First-principles data

Ge2Mg2O8Sn [C2/m, no. 12] by BLYP (remark: doubtful: it includes the strain energy of another functional's geometry) => E_mix (ref. Mg2Ge3O8 and Mg2Sn3O8, both C2/m) 26.92 meV atom⁻¹